DFT results

With r2SCAN+rVV10 shifted to the HSE06 gap, we obtain for ZrFeCsSe3 (P21/m, No. 11) a computed offset of the absorption onset above the band gap of 0.01 eV, a lowest photon energy with direct absorption coefficient α_dir ≥ 10 μm⁻¹ of 2.04 eV, an absorption coefficient at 589 nm from direct transitions of 13 per μm and a theoretical maximum power conversion efficiency of a 0.5 μm thick solar cell from direct absorption of 28.3 %. With DFT-r2SCAN, we obtain for Sn2Pd6Si (P-62m, No. 189) a compression modulus of 157 GPa. Calculations on Cd3MgO4 (Cmmm, No. 65) with DFT-r2SCAN yield a compression modulus of 151 GPa. Calculations on Sr7SnB6O18 (R-3, No. 148) with DFT-r2SCAN yield a ∂E_g/∂p of 74.8 meV/GPa, a computed volume deformation potential of the band gap a_V of -4.98 eV, a computed logarithmic volume derivative of the minimum direct bandgap of -4.94 eV and a bulk modulus of elasticity of 66.5 GPa. With DFT-r2SCAN, we obtain for Mn2MoV3 (P4/mmm, No. 123) a shear modulus of 98.5 GPa, a tensile modulus of 234 GPa, a Poisson's ratio ν of 0.19, a crystal density of 7.25 g cm⁻³, a bulk modulus of elasticity of 124 GPa and a universal elastic anisotropy index of 0.08. With DFT-HSE06, we obtain for V3OF11 (P-1, No. 2) a computed E_g^dir of 3.54 eV. Calculations on Al2Sc (P63/mmc, No. 194) with DFT-r2SCAN yield a volume of 18.0 Å³ per atom. Calculations on AgCeAs2 (P4/nmm, No. 129) with DFT-r2SCAN yield a d ln μ/d ln V of the magnetic moment μ of 1.34 and a bulk modulus of elasticity of 79.8 GPa.